Computed values

| formula | system | functional | remark | result |
|---|---|---|---|---|
| In-Ga-Zn oxide (amorphous, 2:1:1 metal atomic ratio) | In atom (with a share of the trapped electrons; neighbours O at 2.11, 2.22, 2.23 and 2.42 Å; nearest metal Zn at 2.56 Å; 2.94 Å from the defect) at an O vacancy holding one H (charge -1; as H on metal; the missing O was bonded to 2 In and 2 Zn; nearest metals Zn at 1.5 Å, Zn at 2.1 Å, In at 2.5 Å, In at 2.5 Å and In at 2.9 Å) | r2SCAN | a learned potential made the glass; it may ionize in a larger cell; metals trap two of the electrons, and in HSE06 such forms are almost never as stable as charge +1; includes a lasting rearrangement of the glass | ns(defect) − ns(no defect) within the same atom's sphere 0.18 |
| Mo(110) with half a monolayer of O adsorbed at three-fold hollows in a (2×1) pattern | surface Mo atom (bonded to H, O and 10 Mo; 1.1 Å below the adsorbate-free surface's top heavy atom) beside intact adsorbed SiHMe3, coverage = 0.89/nm2 | r²SCAN ΔSCF on r²SCAN+rVV10 geometries | its lab check passed, but had no case like this; at best metastable, as a reacted form is lower | Fermi-referenced Mo 3d5/2 XPS binding energy calibrated to a single measured peak 228.09 eV; ΔEB(Mo 3d5/2) relative to the substrate line 0.19 eV; initial-state term of ΔEB(Mo 3d5/2) relative to the substrate line 0.33 eV; Mo 3d5/2 final-state shift vs. the substrate line -0.14 eV |
| In-Ga-Zn oxide (amorphous, 2:1:3 metal atomic ratio) | In atom (bonded to 6 O; to 5 O without the defect; 3.40 Å from the defect) at an O vacancy holding two H (charge 0; as two H on metals; the missing O was bonded to 1 In, 1 Ga and 2 Zn; nearest metals Ga at 1.9 Å, Zn at 2.1 Å, Zn at 2.1 Å, In at 2.4 Å and Zn at 3.3 Å) | HSE06 on r²SCAN geometries | such values missed their lab check, which had only other elements; a learned potential made the glass | quadrupole coupling constant C_Q of ¹¹⁵In 416 MHz |
| aqueous [Zn(C₄H₅NO₄)(H₂O)₃] complex | octahedral, singlet, ligand bound by 1 amine N and 2 carboxyl O; ligand, in any protonation state: L-aspartate | ωB97M-V/SMD//B3LYP-D4 with 12 explicit outer waters | - | net intrinsic atomic orbital charge of the outer-sphere water molecules 0.05 e |
| reaction Si(OH)₃-OSi(OH)₃ + HF + H₃PO₄ (aq, Si-O cleavage, SiO₂ cluster model) | 3 extra explicit H2O, [preassociated etchant] = 1 M, associative mechanism | ωB97M-V/SMD//B3LYP-D4 | this method missed its lab check | electronic energy of the reactant complex relative to the isolated reactants -62.6 kJ mol⁻¹; TS1 electronic energy relative to infinitely separated reactants (Si-F bond forming, H transferring) -25.6 kJ mol⁻¹; ΔEel (separated reactants → INT1 adduct) -48.1 kJ mol⁻¹; Eel(TS2, H transfer) − Eel(separated reactants) -43.4 kJ mol⁻¹; electronic energy of the second intermediate (adduct) relative to the isolated reactants -51.7 kJ mol⁻¹; electronic energy of the third transition state (Si–O bond breaking) with respect to the separated reactants -42.3 kJ mol⁻¹ |
| C_i at the asymmetric 64° GB (8 9̄ 1 12)/(3 2 5̄ 1̄8), hcp Ru | 106 sites prescreened with a machine-learned potential, this one at rank 9 from the most stable, 0.8 solute atoms per square nanometre | LAK + Landauer transport | the same calculation in r2SCAN missed its lab check on pure metals' clean boundaries | additional specific resistance due to the solute -0.008 fΩ m²; resistance–area product (RA) 0.690 fΩ m²; electron reflection coefficient R (mean), (8 9̄ 1 12) side incidence 53.5 %; electron reflection coefficient R (mean), (3 2 5̄ 1̄8) side incidence 55.4 %; conductance per area from the Landauer formula 0.7889 ×10¹⁵ S/m² |
| bare (101̄0) face of hexagonal wurtzite ZnO | reaction Zn* + Hacac(g) → Zn(acac)* + H* (on O) at a top Zn atom (originally bonded to 3 O), simulation cell with a 1.34 nm² cross-section parallel to the surface | r²SCAN+rVV10 | not checked against measurements | ΔE of ligand uptake -2.41 eV |
| the gas-phase dissociation HfF3Cl⁺ → HfF2Cl + F⁺ | - | ωB97M-V//ωB97X-D3(BJ) | not checked against measurements | E_diss at 0 K 12.28 eV |